First-principles data

| compound | symmetry | case | method | remark | result | measured |
|---|---|---|---|---|---|---|
| (100)-oriented ThOsSi3 surface | I4mm, No. 107 | film 10.5 angstroms in thickness | HSE06 | - | electron work function 4.18 eV | - |
| HfGeSi2O8 | Immm, No. 71 | neutral Si vacancy, supercell size: 48 atoms, reference: pure elements | PBEsol | - | defect formation enthalpy ΔHf 12.88 eV | - |
| Sr2MgRh4Ge3 | P-4m2 | neutral Ge vacancy (5-fold site), 30-atom cell | optPBE-vdW | - | average DOS within approximately ±0.4 eV of the Fermi level 0.427 states/eV per atom | - |
| RuAl2 | I4/mmm, No. 139 | Ru-site Si, 1-in-9 replacement | HSE06 | - | computed energy gap between occupied and unoccupied states 0.000 eV | - |
| (100)-oriented germania surface | Pnma, No. 62 | film 9.7 angstroms in thickness | HSE06 | - | computed band gap Eg 4.59 eV | bulk GeO2 (rutile, P42/mnm): optical gap 5.35 eV (direct-allowed transition) |
| Sc3TiIr4 | P4/mmm | (110) surface, 6.6 Å film | BLYP | - | electron work function 3.50 eV | - |
| Ti5P3 | P63/mcm, No. 193 | neutral P interstitial, 32 atoms per supercell | r²SCAN | - | average DOS within approximately ±0.4 eV of the Fermi level 0.658 states/eV per atom | - |
| Zr2FePt9 | P4/mmm | neutral Pt vacancy (site 3 of 4), 24-atom cell | PBEsol+DMFT | not the ground state | largest local d moment surviving at long times in the paramagnet 2.995 μ_B; highest instantaneous on-site magnetic moment of the d electrons 3.103 μ_B | - |
| (0001)-oriented BaSn3 surface | P63/mmc, No. 194 | film 10.8 angstroms in thickness | PBEsol | doubtful | electron work function 3.74 eV | - |
| HfTi3Cr3N7 | I4mm, No. 107 | N-site O (site 6 of 7), doped with 14.3% oxygen | HSEsol | not the ground state | net spin magnetic moment per cell 9.024 μ_B; maximum spin magnetic moment on a single atom 3.140 μ_B | - |
| Pd2Ni2Zn3 | R-3m | (10-11) surface, 7.0 Å film | r²SCAN | - | E_surf 1.68 J/m² | - |
| disilicon tritelluride | - | neutral Si vacancy (4-fold site) in a sheet, 30 atoms per supercell | PBEsol | - | electron work function 4.63 eV | - |
| TiW4 | I4/m | (110) surface, 14.9 Å film | MS-PBEl | - | average DOS within approximately ±0.2 eV of the Fermi level 0.748 states/eV per atom | - |
| InSbSe3 | - | In-site Pb in a sheet, doped with 14.3% lead | HSE06 | doubtful | ionization potential 5.87 eV | - |
| lithium niobite (LiNbO2) | - | Li-site Co, 1-in-8 replacement | HSE06 | doubtful: it includes the strain energy of another functional's geometry | substitution energy 3.30 eV | - |
| chalcopyrite copper aluminum sulfide | I-42d, No. 122 | - | HLE16 | - | computed max. energy gap near EF 3.133 eV; computed energy gap between occupied and unoccupied states 3.133 eV | band gap 3.49 eV (chalcopyrite, 300 K, direct, electroreflectance) |